tantalum tungsten germanide (TaWGe) (P-62m), (10-10) surface plane, slab thickness = 12.2 Å | r2SCAN+SOC | calculated band gap: 0.00 eV
intermetallic Ta<sub>4</sub>Co<sub>5</sub>, slab model of the (100) surface, parent-cubic {110} orientation, with a thickness of about 12 Å | HSE06 hybrid DFT | calculated band gap: 0.00 eV
intermetallic Ti<sub>2</sub>Sn (Cmcm) | r2SCAN+D3(BJ) | calculated band gap: 0.00 eV
palladium nickel fluoride (Pd<sub>2</sub>NiF<sub>8</sub>) (C2/m), (100) surface plane, slab thickness = 4.5 Å | HSE06 hybrid DFT (remark: not the ground state) | calculated band gap: 0.00 eV
InAl3PAs3 (R3m) | HSE06 hybrid DFT | calculated band gap: 2.09 eV
AgLiTl<sub>2</sub>I<sub>2</sub>Cl<sub>2</sub> (Pmm2) | vdW-DF-cx | calculated band gap: 1.94 eV
yttrium scandium indium nitride (YScInN<sub>3</sub>) (P4/nmm) | TASK | calculated band gap: 1.41 eV
CoSBr (C2/m) | vdW-DF3-opt2 | calculated band gap: 0.46 eV
AlAg<sub>2</sub>BO<sub>4</sub>(100) slab (I-4), slab thickness = 12.0 Å | HSE06 hybrid DFT | calculated band gap: 2.32 eV
intermetallic La<sub>3</sub>Ru<sub>2</sub>Cu<sub>4</sub>(110) slab (C2/m), slab thickness = 7.8 Å | HSE06 hybrid DFT | calculated band gap: 0.00 eV
B<sub>2</sub>O<sub>3</sub>-II(010) slab, slab thickness = 4.6 Å | HSE06 hybrid DFT | calculated band gap: 8.20 eV; vs experiment: bulk B2O3 (α, hexagonal, P3121): band gap 9.0 eV
Mg4Sb2N (I4/mmm) | vdW-DF3-opt2 | calculated band gap: 0.00 eV
intermetallic Ba<sub>5</sub>AuAg<sub>4</sub>(110) slab (P4/mmm), slab thickness = 5.6 Å | HISS | calculated band gap: 0.00 eV
intermetallic Ru<sub>2</sub>IrCuAl<sub>2</sub> (P4/mmm) | DFT (PBEsol) | calculated band gap: 0.00 eV
Zr6MnSn2 (P-62m) | HSE06 hybrid DFT | calculated band gap: 0.00 eV
lanthanum nickel arsenide (LaNiAs<sub>2</sub>) (P4/nmm), (100) surface plane, slab thickness = 7.9 Å | HSE12 | calculated band gap: 0.00 eV
intermetallic RuRh<sub>2</sub>Pt<sub>6</sub>(010) slab (C2/m), slab thickness = 3.9 Å | HSE06 hybrid DFT | calculated band gap: 0.00 eV
Rh2ZnGe (P4/mmm) | DFT (PBEsol) | calculated band gap: 0.00 eV
platinum aluminum germanide (PtAl<sub>4</sub>Ge), slab model of the (101) surface, roughly 14 angstroms thick, using the ordered phase's crystallographic axes, outermost aluminum atoms replaced by indium | HSE06 hybrid DFT | calculated band gap: 0.00 eV
Ga<sub>5</sub>SbAs<sub>2</sub>Se<sub>3</sub> (Pmm2) | HISS | calculated band gap: 1.40 eV
RbAu3Si (R3m), (11-20) surface, 6.8 Å film | HSE06 hybrid DFT | calculated band gap: 0.59 eV
intermetallic HfTiCu (P4/nmm) | r2SCAN+D3(BJ)-ATM | calculated band gap: 0.00 eV
NaAgBi2W4O16 (Cm) | r2SCAN meta-GGA | calculated band gap: 2.94 eV
intermetallic Mn<sub>2</sub>Fe<sub>2</sub>Co(11-20) slab (R3m), slab thickness = 3.6 Å | HISS | calculated band gap: 0.00 eV
intermetallic Ti<sub>2</sub>Pt<sub>3</sub>Cu<sub>3</sub>(10-10) slab (R32), slab thickness = 4.0 Å | HSE06 hybrid DFT | calculated band gap: 0.00 eV
Rh2O3(II)-type Ga<sub>2</sub>O<sub>3</sub>(100) slab, slab thickness = 3.7 Å | vdW-DF-cx | calculated band gap: 1.87 eV; vs experiment: bulk Ga2O3 (β, C2/m): optical gap 4.7 eV (single crystal, (100) face, UV transmission)
cesium selenide (Cs<sub>2</sub>Se), slab model of the (010) surface, thickness of about 10 Å, with substitution of the outermost Cs by K | HSEsol | calculated band gap: 2.55 eV
intermetallic Zr<sub>4</sub>Os (P-1) | BEEF-vdW | calculated band gap: 0.00 eV
HfTi4MoN6 (C2/m) | HSE03 | calculated band gap: 0.00 eV
Hg<sub>2</sub>SeTe(110) slab (I-42d), slab thickness = 4.5 Å | HSEsol | calculated band gap: 1.88 eV
sodium silver zirconium sulfide (NaAg<sub>3</sub>ZrS<sub>4</sub>) (P-43m) | HSE06 hybrid DFT | calculated band gap: 2.39 eV
Au<sub>3</sub>GeSb (P-1) | HSEsol | calculated band gap: 0.00 eV